First-principles data

According to PET-OMAD-S (machine-learned potential), Ti6TeS (space group Amm2) (1:1 superlattice) has an atomic volume of 16.4 A^3/atom. According to GGA-PBEsol, AlNiCuB2 (space group Cmmm) (1:1 superlattice) has an atomic volume of 9.7 A^3/atom. According to GGA-PBEsol, GaYSi2 (space group P4/mmm) has an atomic volume of 17.7 A^3/atom. At the r²SCAN level, Ba2Mg4Au2ZnCd (space group P4mm) (1 + 1 superlattice) shows an atomic volume of 26.4 A^3/atom. According to PET-OMAD-S (machine-learned potential), In3Al3Os2Hf4 (space group P-6m2) (1:1 superlattice) has an atomic volume of 18.1 A^3/atom. According to GGA-PBEsol, NaSbSe2 (space group R-3m) has an atomic volume of 25.3 A^3/atom. At the r²SCAN level, GaAlPdLa (space group C2/m) (2:2 superlattice) shows an atomic volume of 21.6 A^3/atom. According to r²SCAN, SnTi3 (space group Pm-3m) has an atomic volume of 18.0 A^3/atom.